First-principles data

compound; symmetry; system; method; remark; result; observed
OsTa₂; I4/mmm, #139; -; DFT (r2SCAN); -; "ρ 18.41 g/cm^3; energy relative to competing phases 32 meV per atom; cohesive energy (E_coh) 8.36 eV atom⁻¹; D(E_F) 0.58 per eV per atom"; -
Al₄₄MgSi₁₄Th; P4, #75; -; DFT (r2SCAN); -; formation energy from the elements 0.14 eV atom⁻¹; -
Ni₂₄OsSi₇; Pm3̄m, #221; -; DFT (r2SCAN); -; formation energy from the elements -0.34 eV atom⁻¹; -
CGaHf₂; R3̄m, #166; -; DFT (r2SCAN); -; net spin moment 0.00 μ_B/atom; -
Zr3Fe4Ge2Si2; Immm; -; DFT (r2SCAN); -; "maximum local magnetic moment 2.28 Bohr magnetons; J_s 0.00 T; absolute spin polarisation at the Fermi level 0.00 %; energy of the lowest non-ferromagnetic order relative to the ferromagnetic state -10 meV per magnetic atom"; -
BiO2; Pna21; -; DFT (r2SCAN); -; "ρ 9.00 g/cm^3; energy relative to competing phases 0 meV per atom; cohesive energy (E_coh) 3.75 eV atom⁻¹"; -
Cd₄Ge₃N₈Sn; P1, #1; -; DFT (r2SCAN); -; "ρ 6.80 g/cm^3; cohesive energy (E_coh) 3.64 eV atom⁻¹"; -
NbW2B; Cmcm; (150) surface; DFT (r2SCAN); -; surface energy 3.69 J/m²; -
O₆Sc₄Sr; Cmcm, #63; -; DFT (r2SCAN); -; bulk modulus 159 GPa; -
Au₂BaCsSb₂; P3̄m1, #164; -; r²SCAN+rVV10; -; net spin moment 0.00 μ_B/atom; -
IrSiTe; Pbca, #61; -; DFT (r2SCAN); -; "ρ 10.04 g/cm^3; energy relative to competing phases -37 meV per atom; cohesive energy (E_coh) 5.24 eV atom⁻¹"; -
Cu6PtO8; C2/m; -; DFT (r2SCAN); -; formation energy from the elements -0.69 eV atom⁻¹; -
beryllium nitride; P6₃/mmc, #194; Li_Be defect; the study of a defect (r²SCAN, against HSE06's band edges, with one trapped carrier's self-interaction removed); -; defect formation energy at mid-gap under the most favorable growth conditions 0.14 eV; -
HgSi7(P2O7)8; P-3; -; DFT (r2SCAN); the magnetic order is undecided; "maximum local magnetic moment 0.49 Bohr magnetons; J_s 0.02 T"; -
Co₈H₆₄InLa₇Li₁₆; P3̄m1, #164; -; DFT (r2SCAN); -; "ρ 3.52 g/cm^3; energy relative to competing phases 30 meV per atom; cohesive energy (E_coh) 2.95 eV atom⁻¹"; -
Au₇IIn₈Se₁₆; Pmm2, #25; -; HSEsol; -; V/N 28.9 Å³/atom; -
Co4Pd3Cd3Ga6; Pmmm; -; a learned potential, on a structure that the potential relaxed and DFT didn't; -; "volume after relaxation with a machine-learning interatomic potential instead of DFT 14.14 Å³/atom; formation energy from a machine-learning potential on its own relaxed structure without DFT relaxation -0.362 eV atom⁻¹; MLIP energy above competing phases (MLIP-relaxed structure, no DFT relaxation) 79 meV per atom"; -
Cl₃Cr₃Ge₂O₇; R3m, #160; -; r²SCAN+U+rVV10; -; bulk modulus 47 GPa; -
HgO₆Zn₅; P31m, #157; -; r²SCAN+rVV10; -; "ρ 6.91 g/cm^3; energy relative to competing phases 41 meV per atom; cohesive energy (E_coh) 3.61 eV atom⁻¹"; -
Cr₂GeO₆; Cmmm, #65; (110) slab; DFT (r2SCAN); -; surface energy 1.20 J/m²; -
HgI₁₂Mg₂Sn₃; P1̄, #2; In_Sn defect; r²SCAN+rVV10, against HSE06's band edges; relaxed again to a c axis 9% shorter than its try's; "donor energy level below the bottom of the conduction band 0.76 eV; defect acceptor level above the valence band edge 1.11 eV; deepest defect energy level (above the VBM or below the CBM, whichever is closer) 0.76 eV"; -
chromium niobate; I4₁md, #109; elements: metals; hybrid DFT (HSE06); -; energy cost of the most favourable interchange of two atoms of different species 0.16 eV; -
Ni₅O₁₅Sb₄; P3̄, #147; -; DFT (r2SCAN); -; bulk modulus 200 GPa; -
Sr3Cl2F4; P4/nmm; -; hybrid DFT (HSE06); -; calculated electronic band gap 7.47 eV; -
Sc15VRu8OsPt7; Cm; (110) surface; DFT (r2SCAN); -; surface energy 2.04 J/m²; -
magnesium cyanamide; R3̄m, #166; -; r²SCAN+rVV10; -; "ρ 2.50 g/cm^3; energy relative to competing phases -325 meV per atom; cohesive energy (E_coh) 5.57 eV atom⁻¹"; -
Ir₇Ni₂Rh₂W₅; Pm, #6; (010) slab, treated as non-magnetic; DFT (r2SCAN); -; surface energy 2.77 J/m²; -
Mg₆Ni₁₃Rh₃Si₇; R3m, #160; -; DFT (r2SCAN); -; bulk modulus 167 GPa; -
GdH₆K₂Li; Fm3̄m, #225; -; DFT (r2SCAN); -; bulk modulus 21 GPa; -
Li2CdSe2; P42/nmc; -; r²SCAN+rVV10; -; formation energy from the elements -1.09 eV atom⁻¹; -
CsCl-type cesium iodide; Pm3̄m, #221; (110) slab; HSE06, as a correction to r²SCAN+rVV10; -; "IP (HSE06) 5.81 eV; EA (HSE06) 0.84 eV"; CsI (Pm-3m): ionisation energy = 6.4 eV (photoemission threshold), electron affinity = 0.1 eV
Mg3Te2Se; Cmc21; -; the study of doping limits (r²SCAN+rVV10, against HSE06's band edges); -; "VBM-referenced Fermi energy at the hole-doping limit 0.31 eV; n-type Fermi-level limit below E_C -0.18 eV; max(n-type doping limit below CBM, p-type doping limit above VBM) 0.31 eV"; -